First-principles data

PET-OMat-S (machine-learned potential) run on ZrAl2Si (I4/mmm) finished: elastic modulus C44 = 59.87 GPa, Poisson's ratio (Hill) = 0.245, aggregate compressional wave velocity VP = 6.934 km s⁻¹, transverse acoustic velocity vT in polycrystalline form = 4.028 km s⁻¹, ΘD (elastic) = 519.6 K
PET-OMAD-S (machine-learned potential) run on AgAlS2 (P3m1) finished: elastic modulus C44 = 14.83 GPa, Poisson's ratio (Hill) = 0.363, aggregate compressional wave velocity VP = 5.091 km s⁻¹, transverse acoustic velocity vT in polycrystalline form = 2.361 km s⁻¹, ΘD (elastic) = 302.8 K